PBEsol predicts that AlCuSeTe (Cc) has an atomic volume of 23.9 Å³ per atom.